Computed values

r²SCAN+rVV10 predicts that Rh2In3 (P-3m1, no. 164) (at 16 GPa) has a volume of 17.2 Å³/atom.
optPBE-vdW gives MnFe2Rh (I4/mmm, no. 139) (remark: doubtful) a volume of 11.6 Å³/atom.
LDA predicts that CsLiSe (P4/nmm, no. 129) has a volume of 26.6 Å³/atom.
r²SCAN gives Mg4Sc3Ag (Im-3m, no. 229) a volume of 22.1 Å³/atom.